| formula | space group | system | functional | remark | reduction of the lattice thermal conductivity at 300 K [%] | added thermal resistivity at 300 K [m K/kW] |
|---|---|---|---|---|---|---|
| zinc-blende GaAs | F-43m | interstitial F, charge -1, no free-carrier scattering, 1e20 defects/cm³ | HSE06 (partly with r2SCAN force constants) + T-matrix and Boltzmann transport | the same calculation in r2SCAN missed its lab check on dopants that give free carriers; the defect's scattering is probably a little low | 44 | 17 |
| zinc blende Ge0.5Si0.5 | - | In_Ge center, ordered model, charge -1, no free-carrier scattering, 1e20 defects/cm³ | HSE06 (partly with r2SCAN force constants) + T-matrix and Boltzmann transport | the same calculation in r2SCAN missed its lab check on dopants that give free carriers; the real, disordered material conducts heat much less well | 52 | 8.2 |